| Formula | Symmetry | Case | Functional | Remark | E<sub>vac</sub> − E<sub>CBM</sub> [eV] |
|---|---|---|---|---|---|
| BaZrP<sub>2</sub> | R-3m | (11-20) surface, 7.8 Å film | PBEsol | - | 3.1 |
| FeC<sub>6</sub>Sn<sub>2</sub>N<sub>6</sub> | P-3 | 2D sheet, 2 layers | rev-vdW-DF2+U | - | 1.9 |
| Pt<sub>3</sub>S<sub>2</sub>Se<sub>4</sub> | - | 2D sheet | PBEsol | - | 4.4 |
| Na<sub>2</sub>PtS<sub>2</sub> | Immm | (010) surface, 9.9 Å film | HSE06 | - | 4.5 |
| V<sub>4</sub>AgGaC<sub>2</sub> | P-6m2 | (11-20) surface, 5.8 Å film | HSE12 | doubtful | 3.6 |
| HfTi2SiC4 | P3m1 | (11-20) surface, 6.7 Å film | PBEsol | - | 3.3 |
| MgTiN<sub>2</sub> | R-3m | (11-20) surface, 7.5 Å film | HISS | - | 2.8 |
| Sc<sub>2</sub>InAlN<sub>4</sub> | P4/mmm | (110) surface, 6.7 Å film | PBEsol | - | 3.6 |